{"compound": "Cd3S3SeTeZn2", "space_group": "No. 1", "method": "HSEsol", "computed electronic band gap [eV]": 1.75}
{"compound": "Cs2PtCl5F", "space_group": "I4mm", "method": "HSEsol", "computed electronic band gap [eV]": 3.43}
{"compound": "HgP4", "space_group": "P21/c", "system": "(010) surface, 15.6 Å film", "method": "LDA", "computed electronic band gap [eV]": 0.45}
{"compound": "sodium lithium chloride (NaLiCl2)", "space_group": "No. 123", "method": "SCAN", "computed electronic band gap [eV]": 6.52}